LDA gives V2MnOs2 [I4mm] a calculated band gap of 0.00 eV.
HISS gives Ga5Sb3Te3 [Pmm2] a volume of 30.0 Å³ per atom.
GW (G0W0 from HSE06) gives ScInSe2 [P63/mmc] ((0001) biaxial strain, ε = +2%) a calculated smallest direct gap of 2.142 eV.
PBEsol gives Mo2Zn [P-3m1] a volume of 14.8 Å³ per atom.
PET-MAD-S 1.6 (machine-learned potential) gives Mg3STe2 [Imm2] a lowest optical phonon at the zone centre (negative if imaginary) of 53.53 cm⁻¹.
r²SCAN gives cubic cadmium(II) selenide [F-43m] a highest zone-centre vibration of the computed cell of 180.5 cm⁻¹.
PBE0+SOC predicts that ordered Cd0.5Zn0.5Sn0.5Ge0.5O2 [Pm] has a calculated smallest direct gap of 2.811 eV.
EAM (force field) predicts that ZrPdAl [P63/mmc] has a volume of 19.0 Å³ per atom.
r²SCAN gives MgCdZnO3 [P-3m1] a static dielectric constant of 17.4.
r²SCAN gives Mg4Bi6O13 [Amm2] a volume of 15.5 Å³ per atom.
PBEsol gives CsRbIn2I6 [Cm] (on the lattice of CsRbIn2Br6) a calculated smallest direct gap of 1.817 eV.
PET-OMat-S (machine-learned potential) predicts that ordered Ga0.25Al0.75N [P-4m2] has a mean lattice thermal conductivity at 300 K of 107.2 W/(m K), a lattice thermal conductivity across the c axis at 300 K of 127.3 W/(m K), a lattice thermal conductivity along the c axis at 300 K of 66.92 W/(m K) and a mean lattice thermal conductivity at 300 K with a single isotope of each element of 111.2 W/(m K).
PBEsol gives PdPtSe2 [Pmmm] a volume of 21.4 Å³ per atom.
r²SCAN predicts that ordered In0.2Ga0.8Sb0.4P0.6 [Cm] has an electron effective mass of 0.08 electron masses.
r²SCAN predicts that K3ZnF6 [P-1] ((001) biaxial strain, ε = +1.5%) has a longest distance from F to its first shell of neighbours of 1.953 Å and a strain normal to the (001) plane of -2.224 %.
r²SCAN gives ordered Ga0.6In0.4As0.8Sb0.2 [Cm] a mean distance from the In site to its 4 nearest neighbours of 2.671 Å.
PET-OMat-S (machine-learned potential) gives CaAgGeSi2 [I4mm] (remark: without LO-TO splitting) a highest zone-center phonon of 273 cm⁻¹.
r²SCAN predicts that Ti2Mo2C3N [Cmmm] has a volume of 10.2 Å³ per atom.
LAK predicts that Hf2ZrTi3Nb3Ga3 [Cmm2] has a density of states within about 0.4 eV of the Fermi level of 0.993 states/eV per atom.
HSEsol gives La3Hg2 [I4/mmm] a density of states within about 0.2 eV of the Fermi level of 1.010 states/eV per atom.
PBEsol gives HfC2 [P6/mmm] a formation energy of 0.71 eV per atom.
rev-vdW-DF2 gives MoSeTe [R3m] an electron effective mass of 0.59 electron masses.
HSE06 gives ordered Si0.375Ge0.625 [Pmm2] a volume of 21.8 Å³ per atom.
PBEsol gives CsC2O2 [C2/m] a lowest optical phonon at the zone centre (negative if imaginary) of 52.97 cm⁻¹.
r²SCAN gives strontium tellurate (SrTeO4) [R-3m] a density of 6.085 g/cm³, a mean distance to the nearest neighbour of 2.092 Å, a lattice constant a of 3.798 Å, a lattice constant c of 18.30 Å and a mean distance from the Te site to its 2 nearest neighbours of 1.883 Å.
PET-MAD-S 1.6 (machine-learned potential) predicts that Pb3Si4 [R-3m] has a volume of 28.8 Å³ per atom.
r2SCAN+rVV10 predicts that ordered Sn0.4Ge0.6Se0.2Te0.8 [R3m] has a formation energy of -0.16 eV per atom.
optB88-vdW gives MgIr2Sn2 [P-3m1] ((11-20) biaxial strain, ε = +1.5%) a density of states within about 0.2 eV of the Fermi level of 0.405 states/eV per atom.
r²SCAN predicts that MgScNi4 [F-43m] has a phonon-limited resistivity at 300 K of 12.2 μΩ cm.
TASK predicts that ordered Mg0.5Cd0.5O [Pmmn] has a hole mass (harmonic mean over directions) of 1.280 m_e.
vdW-DF3-opt2 predicts that HfNbO4 [I-4m2] (at 8 GPa) has a volume of 12.9 Å³ per atom.
LDA gives TlGa4AlSb6 [P3m1] a bulk modulus of 52 GPa.